Computed values

unsupported 8-cation-layer Hf0.5Zr0.5O2 (110) slab cleaved from the monoclinic P21/c phase, Hf and Zr in alternate planes, with 3 × (O replaced by NH) on each face per 38 Å² cell
functional: r²SCAN+rVV10
remark: not checked against measurements; sensitive to the arrangement of H; the k-mesh can miss a band edge
electron affinity from the bulk CBM, averaged over both surfaces: 1.08 eV

a free-standing (110) film of 8 cation layers cut from rutile (P42/mnm) SnO2, bare
functional: one-shot HSE06 on r²SCAN+rVV10 orbitals and geometries
remark: not checked against measurements; a one-shot gap may be too wide; the k-mesh can miss a band edge
EA (average of both surfaces): 6.26 eV
theoretical bandgap energy (counting any surface states): 2.36 eV

unsupported 6-cation-layer HfO2 (100) slab cleaved from the monoclinic P21/c phase, with 1 × (O added as a peroxide) on each face per 27 Å² cell
functional: HSE06 on r²SCAN+rVV10 geometries
remark: not checked against measurements; the k-mesh can miss a band edge
EEA from the bulk CB edge on the high-vacuum-level side of the film: 4.21 eV
EA (bulk band edge, lower-vacuum-level surface): 3.25 eV

free-standing α-Al2O3(0001) slab (corundum, R-3c) with 8 cation layers, indexed on a 4.8 × 4.8 × 13.0 Å cell, with 1 × (O replaced by NH) on each face per 20 Å² cell
functional: r²SCAN+rVV10
remark: not checked against measurements; sensitive to the arrangement of H; the k-mesh can miss a band edge
electron affinity from the bulk CBM, averaged over both surfaces: -0.82 eV

a free-standing (100) film of 5 cation layers cut from rutile (P42/mnm) TiO2, bare
functional: one-shot HSE06 on r²SCAN+rVV10 orbitals and geometries
remark: not checked against measurements; one-shot gaps come out too wide in this compound; the k-mesh can miss a band edge
EA (average of both surfaces): 4.55 eV
theoretical bandgap energy (counting any surface states): 4.08 eV

free-standing α-Ga2O3(11-20) slab (corundum, R-3c) with 6 cation layers, indexed on a 5.0 × 5.0 × 13.4 Å cell, with 2 H2O taken up on each face per 39 Å² cell
functional: r²SCAN+rVV10
remark: not checked against measurements; sensitive to the arrangement of H; the k-mesh can miss a band edge
electron affinity from the bulk CBM, averaged over both surfaces: 3.10 eV

unsupported 2-cation-layer ZrO2 (111) slab cleaved from the monoclinic P21/c phase, with 4 H2O taken up on each face per 49 Å² cell
functional: HSE06 on r²SCAN+rVV10 geometries
remark: not checked against measurements; sensitive to the arrangement of H; the k-mesh can miss a band edge
electron affinity from the bulk CBM, averaged over both surfaces: 1.95 eV

free-standing (110) film of 3 cation layers cut from zinc blende (F-43m) ZnO, indexed on a 4.5 × 4.5 × 4.5 Å cell, bare
functional: r²SCAN+rVV10
remark: not checked against measurements; the k-mesh can miss a band edge
electron affinity from the bulk CBM, averaged over both surfaces: 4.89 eV

isolated AlN(11-20) slab of 5 cation planes built from the P6_3mc wurtzite phase, bare
functional: HSE06 on r²SCAN+rVV10 geometries
remark: not checked against measurements; the k-mesh can miss a band edge
electron affinity from the bulk CBM, averaged over both surfaces: 1.17 eV